Simulation summary

At the HSE06+D3(BJ) level, V_Se+Cl near the a-HfO2/1L-WSe2 interface (interface 1, 1.6 Å deep in the monolayer WSe2) (remark: one site in one model; its depth differs with its charge) shows a total spin moment in charge state -1 of 0.00 μB, a shortest bond length of the Cl atom, to Hf, charge state -1 of 2.418 angstrom and an IAO atomic charge of Cl for the defect in charge state -1 of -0.45 e.